{"compound": "ordered Mg0.5Cd0.5O", "space_group": "I-42d, No. 122", "method": "r²SCAN", "bulk modulus K [GPa]": 118}
{"compound": "Cu3AgCl4", "space_group": "I-42m", "system": "+0.8% biaxial strain in the (001) plane", "method": "PBEsol", "remark": "without LO-TO splitting", "highest phonon wavenumber at q = 0 (without LO–TO splitting) [cm^-1]": 252}
{"compound": "TaAgAl", "space_group": "P4/nmm, No. 129", "method": "WC", "mean density of states in a window of roughly ±0.2 eV centred on EF [states/eV per atom]": 0.486}
{"compound": "Cu2AlBiO6", "space_group": "R3", "method": "MACE-MPA-0 (machine-learned potential)", "remark": "doubtful: the cell is unstable against strain in DFT", "elastic stiffness c11 [GPa]": 237.1, "elastic stiffness c12 [GPa]": 149.3, "elastic stiffness c13 [GPa]": 92.76, "elastic stiffness c33 [GPa]": 184.8, "elastic stiffness c44 [GPa]": 9.03}
{"compound": "InGa6P5As2", "space_group": "R3m, No. 160", "system": "ε_[11-20] = -2.25%, uniaxial", "method": "PET-OMat-S (machine-learned potential)", "E(ε) − E(0) [meV/atom]": 3.967, "longitudinal stress in uniaxial tension (+) or compression (−) [GPa]": -2.521}
{"compound": "β-PtI2", "method": "PET-OMat-S (machine-learned potential)", "atomic volume [Å^3/atom]": 39.7}
{"compound": "LaAu2Ga2", "space_group": "I4/mmm, No. 139", "method": "SOGGA", "mean density of states in a window of roughly ±0.2 eV centred on EF [states/eV per atom]": 0.534, "Hill shear modulus [GPa]": 33.45, "E_VRH [GPa]": 90.81, "elastic stiffness c11 [GPa]": 153.9, "elastic stiffness c12 [GPa]": 60.49, "elastic stiffness c13 [GPa]": 95.80}
{"compound": "Sc3RuAg2", "space_group": "P4/mmm", "method": "PET-OMat-S (machine-learned potential)", "frequency of the lowest Γ-point optical mode (negative values denote imaginary frequencies) [cm^-1]": 73.58}
{"compound": "BaBi2Al2O7", "space_group": "R32, No. 155", "system": "-1.5% biaxial strain parallel to (0001)", "method": "r²SCAN", "computed min. direct gap [eV]": 3.927}
{"compound": "RbScCdBr6", "space_group": "P312", "method": "r²SCAN", "ε(0)": 7.2}
{"compound": "Sc2SiGeO7", "space_group": "Cm, No. 8", "system": "-1.5% biaxial strain parallel to (001)", "method": "r²SCAN", "ε(0)": 10.7}
{"compound": "Cs2KRuH6", "space_group": "Fm-3m, No. 225", "method": "PBEsol", "mean density of states in a window of roughly ±0.2 eV centred on EF [states/eV per atom]": 0.762, "spin polarisation near the Fermi level [%]": -100, "Hill shear modulus [GPa]": 13.27, "E_VRH [GPa]": 33.42, "elastic stiffness c11 [GPa]": 37.85, "elastic stiffness c12 [GPa]": 15.75}
{"compound": "ZrRhCo4", "space_group": "F-43m, No. 216", "method": "PBEsol", "bulk modulus K [GPa]": 220}
{"compound": "Rh2PdAl", "space_group": "P4/mmm", "method": "HSE06", "bulk modulus K [GPa]": 223}
{"compound": "CaMg2SbAs", "space_group": "P3m1", "method": "LDA", "atomic volume [Å^3/atom]": 24.4}
{"compound": "L12 NbIr3", "system": "ε_[110] = +1%, uniaxial", "method": "HSE06", "remark": "without LO-TO splitting", "highest phonon wavenumber at q = 0 (without LO–TO splitting) [cm^-1]": 182}